DFT results

When tavorite-type LiNi(SO4)F is calculated with r2SCAN+U shifted to the HSE06 gap, the refractive index (589 nm, 22° from c) is 1.62, the index of refraction at 54° to the a-axis for a wavelength of 589 nm is 1.64 and the 589 nm refractive index along an indicatrix axis inclined at 38° to b is 1.65.
We ran r2SCAN shifted to the HSE06 gap on RaSiH6 (R-3m, #166) and found that its ordinary refractive index at 589 nm is 1.99 and its real part of the refractive index for E ∥ c at 589 nm is 2.06.
We ran r2SCAN shifted to the HSE06 gap on Ca5AlTi3NbSi5O25 (P-1, #2) and found that its index of refraction at 37° to the a-axis for a wavelength of 589 nm is 1.88, its refractive index (589 nm, 38° from c) is 1.90 and its 589 nm refractive index along an indicatrix axis inclined at 5° to b is 2.03.
We ran r2SCAN+rVV10 shifted to the HSE06 gap on Na3BaSr2As2P (Amm2, #38) and found that its na(589 nm) is 3.30, its refractive index along the b axis at 589 nm is 3.43 and its real part of the refractive index for E ∥ c at 589 nm is 3.39.
When the sodium scandium titanium sulfide Na2ScTiS4 (P2/m, #10) is calculated with r2SCAN shifted to the HSE06 gap, the refractive index (589 nm, nearly ⊥ ab plane) is 2.11, the index of refraction at 4° to the a-axis for a wavelength of 589 nm is 2.76 and the refractive index along the b axis at 589 nm is 4.34.
When the silver chromium fluoride AgCrF5 (C2/m, #12) is calculated with r2SCAN+U shifted to the HSE06 gap, the refractive index (589 nm, nearly ⊥ ab plane) is 1.62, the refractive index along the b axis at 589 nm is 1.87 and the index of refraction at 4° to the a-axis for a wavelength of 589 nm is 2.83.
When K3Bi2PuSe6 (C2/m) is calculated with r2SCAN+rVV10 shifted to the HSE06 gap, the refractive index along c* at a wavelength of 589 nm is 2.48, the na(589 nm) is 2.73 and the refractive index along the b axis at 589 nm is 2.74.
We ran r2SCAN+U shifted to the HSE06 gap on the strontium calcium chromium fluoride SrCa2CrF8 (Pmmm, #47) and found that its na(589 nm) is 1.47, its refractive index along the b axis at 589 nm is 1.48 and its real part of the refractive index for E ∥ c at 589 nm is 1.49.
When graftonite-type Mn3(PO4)2 is calculated with r2SCAN+U shifted to the HSE06 gap, the refractive index along the b axis at 589 nm is 1.71, the index of refraction at 40° to the a-axis for a wavelength of 589 nm is 1.72 and the refractive index (589 nm, 31° from c) is 1.73.
We ran r2SCAN+rVV10 shifted to the HSE06 gap on Ag2SiTe3 (P2_1/c, #14) and found that its refractive index (589 nm, 41° from c) is 3.60, its index of refraction at 13° to the a-axis for a wavelength of 589 nm is 3.87 and its refractive index along the b axis at 589 nm is 3.87.
When Li3Cr2(CO3)2(PO4)2 (P1, #1) is calculated with r2SCAN+U shifted to the HSE06 gap, the 589 nm refractive index along an indicatrix axis inclined at 16° to b is 1.47, the refractive index (589 nm, 25° from c) is 1.78 and the index of refraction at 33° to the a-axis for a wavelength of 589 nm is 1.76.
We ran r2SCAN+rVV10 shifted to the HSE06 gap on C5H5AgN2O4 (C2/c, #15) and found that its refractive index along the b axis at 589 nm is 1.63, its index of refraction at 41° to the a-axis for a wavelength of 589 nm is 1.82 and its refractive index (589 nm, 27° from c) is 2.01.